An O vacancy (charge +2; 2.5 Å into the amorphous HfO2 from the interface at the Ga face (0001) of GaN; nearest its centre are O at 2.1 Å, O at 2.1 Å and O at 2.3 Å) in a stack of HfO2 on (0001) GaN was studied in PBEsol on HSE06 geometries (remark: atoms' shifts narrowly missed their lab check; one small model of the interface), where its initial-state O 1s core-level shift (CLS) in binding energy due to the defect for a single atom at 2.6 Å from its centre (lower in value of 2 inequivalent sites there) equals 0.29 eV, its defect-induced O 1s XPS binding energy shift in the initial-state approximation for the one atom of the higher-valued of 2 types located 2.6 Å from the center of the defect equals 0.41 eV, its defect-induced initial-state O 1s core-level shift for one atom 2.7 Å from the defect center equals 0.37 eV, its defect-induced initial-state O 1s core-level shift for one atom 3.0 Å from the defect center equals 0.47 eV, its defect-induced initial-state Hf 4f core-level shift for one atom 3.0 Å from the defect center equals 0.18 eV and its defect-induced initial-state Hf 4f core-level shift for one atom 3.3 Å from the defect center equals 0.21 eV.
Within r2SCAN+rVV10, the reaction Ga(CH3)3(g) + NH2* → NH(Ga(CH3)2)* + CH4(g) (exchange with a surface group; the two bonds swap partners) at a surface In atom on (0001) surface of InN, hydrogen-terminated away from the reaction site (75% H coverage of the top-layer atoms, H bonded to a neighbouring In, lateral cell area 1.30 nm²) (remark: not checked against measurements; other bonds change too; the surface rearranged as it relaxed) is found to have a reaction barrier referenced to the starting point of the path of 2.03 eV, a relative energy of the transition state (zero = separated reactants) of 0.43 eV and an activation energy of the reverse reaction starting from the adsorbed products of 1.33 eV.
Within r2SCAN on r2SCAN+rVV10 geometries, the reaction Si-CH3 + H2S → Si-SH + CH4 of one molecule with one Si-CH3 bond in hydrogenated amorphous silicon carbide (a-SiC:H, 42 at.% H, Si40C44H60 cell) (single Si–C bond (1.87 Å) selected for a low-lying transition state, with the Si under attack coordinated by 1 H + 3 C and the leaving C coordinated by 3 H + 1 Si, angles to the bond 107°, 112° and 114°) (remark: the same calculation in r2SCAN+rVV10 missed its lab check on reaction energies; the glass is a bond-switching model) is found to have an overall reaction energy from the separated molecule and glass to the reacted glass and gaseous by-product (negative if exothermic) of -0.77 eV.
Within r2SCAN+rVV10, Re adatom on a free-standing h-BN monolayer with a 21.8° 5-7 grain boundary with N-N bonds (landing site for approach from below) is found to have an electrons lost by Re according to Bader charge analysis of 0.27 e, a Hirshfeld spin moment of Re of 4.74 μ_B, a net magnetic moment (spin) of 5 μ_B and a nearest-neighbor Re–B distance of 2.25 angstrom.
A free-standing 1.14 nm thick (110) film of copper [Fm-3m, #225] (slab of 9 atomic layers, ordered N adlayer (5.5 atoms/nm²) on the top surface, 300 K, transport along [1-10], projected onto atomic spheres) was studied in DFT-r2SCAN (remark: the adsorbed layer is unstable against desorbing as molecules), where its fraction of the ballistic conductance carried by layer 6 from the top equals 9.7 %, its fraction of the ballistic conductance carried by layer 7 from the top equals 10.8 %, its fraction of the ballistic conductance carried by layer 8 from the top equals 9.9 % and its fraction of the ballistic conductance carried by layer 9 from the top equals 10.1 %.
Y on Zr's site in monoclinic ZrO2 [P21/c] (charge +1, spin 1, about C1 symmetry, nucleus: O with 3 Zr at 2.09 to 2.40 Å and 1 O at 2.26 Å, 2.68 Å from the atom with the most spin) was studied in DFT-HSE06 (remark: a lower, rearranged state exists), where its ¹⁷O A-tensor eigenvalue of smallest magnitude equals -5.08 MHz, its ¹⁷O A-tensor eigenvalue of intermediate magnitude equals 10.7 MHz, its largest-magnitude principal value of the ¹⁷O hyperfine tensor equals -107 MHz and its core-polarisation term of the isotropic ¹⁷O HFCC equals 37.8 MHz.
Within r2SCAN+rVV10, the ligand transfer Cl* + Ga(CH3)3 → CH3* + GaCl(CH3)2, which hands CH3 to a top Hf atom (originally bonded to 4 O and 3 Cl) on surface-chlorinated monoclinic HfO2(-111) (Cl coverage: 9.2 atoms/nm²) (lateral cell area of 1.31 nm²) (remark: this method missed its lab check on barriers; a far lower form of the product probably exists; a lower path may exist; includes the strain of a crowded layer; the saddle may be that of another motion) is found to have an E_a,rev (from the adsorbed products) of 1.15 eV.
Within r2SCAN on r2SCAN+rVV10 geometries, a surface Al atom (bonded to 9 Al, and to F of the adsorbate; 0.2 Å above the adsorbate-free surface's top heavy atom) beside reacted ClF3 (split into Cl (on Al) and 3 × F (on Al)) on pristine aluminum (111) substrate (adsorbed at an areal density of 0.91/nm²) (remark: other products may be lower) is found to have a Bader effective charge of aluminum in the ground state of 0.62 e and a final-state partial charge on Al from Bader analysis, including the charge of the core hole of -0.62 e.
Os substituting for N (Os_N) in titanium(III) nitride [Fm-3m, #225] was studied in DFT-r2SCAN, where its QTAIM atomic charge q(Os) equals -1.42 e, its atomic magnetic moment of osmium equals 0 μ_B, its defect relaxation volume equals 16.1 Å³ and its shortest Os-Ti interatomic distance equals 2.31 angstrom.
Within DFT-r2SCAN, interstitial H near SiO2 on polar Al0.25Ga0.75N faces (2.4 Å into amorphous SiO2 from interface 2, N face (000-1) of Al0.25Ga0.75N against SiO2, bonded to 1 O at charge +1 and to 1 Ga at charge -1) (remark: one site in one model; shallow levels aren't counted; its depth differs with its charge) is found to have an equilibrium charge state with E_F = E_VBM of Al0.25Ga0.75N of 1 e and a q(E_F = E_CBM), Al0.25Ga0.75N of -1 e.
The reaction O-H* + Ta(NMe2)5 → O-Ta(NMe2)4* + HNMe2 (first ligand exchange) on hydroxylated wurtzite ZnO(0001), with 5.6 bridging OH per nm² (1.08 nm² cell) was studied in transition-state theory on rev-vdW-DF2//r2SCAN+rVV10 (remark: r2SCAN+rVV10 missed its lab check on barriers; the polar slab has an unscreened field; the products lie above the transition state), where its log10 of the surface reaction rate constant in s⁻¹, starting from the adsorbed state, at 100 °C equals 11.4, its log10 of the surface reaction rate constant in s⁻¹, starting from the adsorbed state, at 200 °C equals 11.7, its log10 of the surface reaction rate constant in s⁻¹, starting from the adsorbed state, at 300 °C equals 11.8 and its log10 of the surface reaction rate constant in s⁻¹, starting from the adsorbed state, at 400 °C equals 11.9.
Cleavage on the (001) plane of diplatinum silicide [I4/mmm, #139] (interlayer spacing 1.49 Å at the cut, Si termination on one face and Pt on the other) was studied in r2SCAN+rVV10 on r2SCAN geometries (remark: not checked against measurements), where its relaxed work of separation W_sep in the 1×1 surface cell (both surfaces combined) equals 4.38 J/m², its ideal work of separation W_sep to create two unrelaxed surfaces equals 4.55 J/m² and its maximum traction under rigid separation (estimated at the r2SCAN peak-traction opening) equals 28.9 GPa.